| Crystal | Case | Theory | Remark | Log10 of the forward rate constant in s⁻¹ (200 °C) | Log10 of the forward rate constant in s⁻¹ (300 °C) | Log10 of the forward rate constant in s⁻¹ (400 °C) |
|---|---|---|---|---|---|---|
| reaction H2O2* → 2 OH* on Rh(111) precovered with 1.3 hfac per nm² | 1.57 nm² cell, hfac: hexafluoroacetylacetonate | harmonic transition-state theory on r2SCAN+rVV10//rev-vdW-DF2 | the same calculation in rev-vdW-DF2 missed its lab check on clean surfaces' barriers; an adsorbed state may be short-lived; the saddle is mainly another motion than the bond's breaking; the slab's lower magnetic state isn't used | 12.1 | 12.1 | 12.1 |